PBEsol gives Ca2Pt2Al (space group Immm, No. 71) an electrical resistivity at 300 K of 13 μΩ cm.
PBEsol gives CsYHg2Cd2 (space group P-3m1, No. 164) an electrical resistivity at 300 K of 69 μΩ cm.
r2SCAN predicts that SrMg3Si (space group P4/nmm) has an electrical resistivity at 300 K of 23 μΩ cm.
PBEsol gives TaIn5S2 (space group P-6m2) an electrical resistivity at 300 K of 25 μΩ cm.
r2SCAN gives Lu2NiIr (space group Fm-3m, No. 225) an electrical resistivity at 300 K of 6 μΩ cm.
r2SCAN predicts that MgRh2Al (space group Fm-3m, No. 225) has an electrical resistivity at 300 K of 3 μΩ cm.
r2SCAN predicts that Ra3Al2Sn2 (space group Immm, No. 71) has an electrical resistivity at 300 K of 91 μΩ cm.
PBEsol predicts that CaZn (space group Pm-3m, No. 221) has an electrical resistivity at 300 K of 15 μΩ cm.
r2SCAN gives NaSrPt2H6 (space group P4/mmm, No. 123) an electrical resistivity at 300 K of 11 μΩ cm.
PBEsol gives AcRhIn5 (space group P4/mmm, No. 123) an electrical resistivity at 300 K of 15 μΩ cm.
PBEsol predicts that PaBeC (space group Cmcm) has an electrical resistivity at 300 K of 35 μΩ cm.
r2SCAN predicts that NiPdZn2 (space group Pmmm, No. 47) has an electrical resistivity at 300 K of 4 μΩ cm.
r2SCAN predicts that Mg2Pt4Si (space group P4/mmm, No. 123) has an electrical resistivity at 300 K of 6 μΩ cm.
PBEsol gives LiNi2Al4 (space group P4/mmm, No. 123) an electrical resistivity at 300 K of 6 μΩ cm.
r2SCAN gives ZrSb (space group P6_3/mmc, No. 194) an electrical resistivity at 300 K of 42 μΩ cm.
r2SCAN predicts that Heusler Au2ZrIn (space group Fm-3m) has an electrical resistivity at 300 K of 24 μΩ cm.